Computed values

BeCN2 (space group I-42d) / r²SCAN / vibrational free energy (50 K): 130 meV/atom / vibrational free energy (100 K): 129 meV/atom / vibrational free energy (200 K): 126 meV/atom / vibrational free energy (298 K): 117 meV/atom / vibrational free energy (600 K): 66 meV/atom / vibrational free energy (1000 K): -49 meV/atom
olivine MgFeSiO4 / r2SCAN+U / vibrational free energy (50 K): 82 meV/atom / vibrational free energy (100 K): 81 meV/atom / vibrational free energy (200 K): 75 meV/atom / vibrational free energy (298 K): 62 meV/atom / vibrational free energy (600 K): -10 meV/atom / vibrational free energy (1000 K): -158 meV/atom
YBiV2O8 (space group I-4m2) / r²SCAN / vibrational free energy (50 K): 68 meV/atom / vibrational free energy (100 K): 66 meV/atom / vibrational free energy (200 K): 55 meV/atom / vibrational free energy (298 K): 36 meV/atom / vibrational free energy (600 K): -56 meV/atom / vibrational free energy (1000 K): -234 meV/atom
Rb3PdH5 (space group P4/mbm) / r²SCAN / vibrational free energy (50 K): 97 meV/atom / vibrational free energy (100 K): 92 meV/atom / vibrational free energy (200 K): 74 meV/atom / vibrational free energy (298 K): 49 meV/atom / vibrational free energy (600 K): -60 meV/atom / vibrational free energy (1000 K): -252 meV/atom
CaCu2Sn2 (space group C2/m) / r²SCAN / vibrational free energy (50 K): 24 meV/atom / vibrational free energy (100 K): 18 meV/atom / vibrational free energy (200 K): -5 meV/atom / vibrational free energy (298 K): -40 meV/atom / vibrational free energy (600 K): -192 meV/atom / vibrational free energy (1000 K): -452 meV/atom
RbMoBr6 (space group C2/c) / r2SCAN+U+rVV10 / vibrational free energy (50 K): 18 meV/atom / vibrational free energy (100 K): 9 meV/atom / vibrational free energy (200 K): -22 meV/atom / vibrational free energy (298 K): -65 meV/atom / vibrational free energy (600 K): -241 meV/atom / vibrational free energy (1000 K): -534 meV/atom
Zn4(P2S6)3 (space group C2/m) / r2SCAN+rVV10 / vibrational free energy (50 K): 50 meV/atom / vibrational free energy (100 K): 47 meV/atom / vibrational free energy (200 K): 32 meV/atom / vibrational free energy (298 K): 8 meV/atom / vibrational free energy (600 K): -103 meV/atom / vibrational free energy (1000 K): -308 meV/atom
Sr2PtTiO6 (space group P2_1/c) / r²SCAN / vibrational free energy (50 K): 60 meV/atom / vibrational free energy (100 K): 58 meV/atom / vibrational free energy (200 K): 48 meV/atom / vibrational free energy (298 K): 29 meV/atom / vibrational free energy (600 K): -65 meV/atom / vibrational free energy (1000 K): -246 meV/atom
Hg3ZrSe2Cl6 (space group P2_1/c) / r2SCAN+rVV10 / vibrational free energy (50 K): 24 meV/atom / vibrational free energy (100 K): 16 meV/atom / vibrational free energy (200 K): -11 meV/atom / vibrational free energy (298 K): -49 meV/atom / vibrational free energy (600 K): -211 meV/atom / vibrational free energy (1000 K): -485 meV/atom
tricopper silicide (Cu3Si) (space group I4/mmm) / r²SCAN / vibrational free energy (50 K): 34 meV/atom / vibrational free energy (100 K): 32 meV/atom / vibrational free energy (200 K): 16 meV/atom / vibrational free energy (298 K): -11 meV/atom / vibrational free energy (600 K): -134 meV/atom / vibrational free energy (1000 K): -358 meV/atom
Na2MnCl4 (space group Pbam) / r2SCAN+U / vibrational free energy (50 K): 27 meV/atom / vibrational free energy (100 K): 23 meV/atom / vibrational free energy (200 K): 2 meV/atom / vibrational free energy (298 K): -30 meV/atom / vibrational free energy (600 K): -172 meV/atom / vibrational free energy (1000 K): -420 meV/atom
yavapaiite-type BaGe(PO4)2 (space group C2/m) / r²SCAN / vibrational free energy (50 K): 92 meV/atom / vibrational free energy (100 K): 90 meV/atom / vibrational free energy (200 K): 82 meV/atom / vibrational free energy (298 K): 68 meV/atom / vibrational free energy (600 K): -6 meV/atom / vibrational free energy (1000 K): -155 meV/atom